Computed values

m-hafnium oxide, Sr-on-Hf substitution, net spin moment: 2 μB for charge +2, 1 μB for charge +1, metastable defect configuration for charge +2 by HSE06 (remark: such values missed their lab check) → effective phonon frequency ħΩ for charge state +2 in the +2/+1 configuration coordinate diagram 24 meV, Franck–Condon shift d_FC in charge state +1, from the geometry of charge state +2 1.46 eV, S (q = +1, from the q = +2 geometry) 45, effective phonon frequency ħΩ for charge state +1 in the +2/+1 configuration coordinate diagram 28 meV, FWHM at 0 K of the luminescence from electron capture by a centre of charge +2 0.57 eV
β-silicon nitride, Fe-on-Si substitution, total magnetic moment 4 μB for q = 0 and 5 μB for q = -1 by r2SCAN (remark: the spin is unsure; may be a broken-symmetry spin state; such values missed their lab check) → effective phonon frequency ħΩ for charge state 0 in the 0/-1 configuration coordinate diagram 71 meV, Franck–Condon shift d_FC in charge state -1, from the geometry of charge state 0 0.63 eV, S (q = -1, from the q = 0 geometry) 7.2, effective phonon frequency ħΩ for charge state -1 in the 0/-1 configuration coordinate diagram 76 meV, FWHM at 0 K of the luminescence from electron capture by a centre of charge 0 0.59 eV
IGZO in P2/m, Cr-on-Ga substitution, cation-ordered structure, total magnetic moment 1 μB for q = +2 and 2 μB for q = +1 by r2SCAN (remark: such values missed their lab check) → effective phonon frequency ħΩ for charge state +2 in the +2/+1 configuration coordinate diagram 32 meV, Franck–Condon shift d_FC in charge state +1, from the geometry of charge state +2 0.91 eV, S (q = +1, from the q = +2 geometry) 24, effective phonon frequency ħΩ for charge state +1 in the +2/+1 configuration coordinate diagram 32 meV, FWHM at 0 K of the luminescence from electron capture by a centre of charge +2 0.48 eV
wurtzite gallium nitride in P6_3mc, Li-on-Ga substitution, total magnetic moment 2 μB for q = 0 and 1 μB for q = -1 by DD-r²SCAN (remark: such values missed their lab check) → effective phonon frequency ħΩ for charge state 0 in the 0/-1 configuration coordinate diagram 35 meV, Franck–Condon shift d_FC in charge state -1, from the geometry of charge state 0 0.74 eV, S (q = -1, from the q = 0 geometry) 16, effective phonon frequency ħΩ for charge state -1 in the 0/-1 configuration coordinate diagram 42 meV, FWHM at 0 K of the luminescence from electron capture by a centre of charge 0 0.42 eV
alpha-quartz silica, Sc-on-Si substitution, net spin moment: 2 μB for charge +1, 1 μB for charge 0, metastable defect configuration for charge +1 by HSE06 (remark: the same atoms are lower as another defect; such values missed their lab check) → effective phonon frequency ħΩ for charge state +1 in the +1/0 configuration coordinate diagram 42 meV, Franck–Condon shift d_FC in charge state 0, from the geometry of charge state +1 1.20 eV, S (q = 0, from the q = +1 geometry) 19, effective phonon frequency ħΩ for charge state 0 in the +1/0 configuration coordinate diagram 53 meV, FWHM at 0 K of the luminescence from electron capture by a centre of charge +1 0.59 eV
wurtzite zinc oxide, Mn-on-Zn substitution, total magnetic moment 4 μB for q = +1 and 5 μB for q = 0 by r2SCAN (remark: such values missed their lab check) → effective phonon frequency ħΩ for charge state +1 in the +1/0 configuration coordinate diagram 34 meV, Franck–Condon shift d_FC in charge state 0, from the geometry of charge state +1 0.90 eV, S (q = 0, from the q = +1 geometry) 23, effective phonon frequency ħΩ for charge state 0 in the +1/0 configuration coordinate diagram 34 meV